Task: estimate the r²SCAN result for Mo3NbW [C2/m].
Answer: volume 16.1 A^3/atom

Q: What does HSE06 give for Ba2FeO9V2 [P21/m]?
A: The max. abs. magnetic moment per Fe atom (within atomic spheres) is 3.34 Bohr magnetons and the max. abs. magnetic moment per O atom (within atomic spheres) is 0.17 Bohr magnetons.

Q: What does r2SCAN+U give for C2CrKO6 [R-3]?
A: The average QTAIM charge of K is 0.89 e, the average QTAIM charge of Cr is 1.98 e, the average QTAIM charge of C is 2.38 e and the average QTAIM charge of O is -1.27 e.

Task: estimate the r²SCAN result for Ba3In4Sn7 [C2/m].
Answer: DOS at EF 0.36 per eV per atom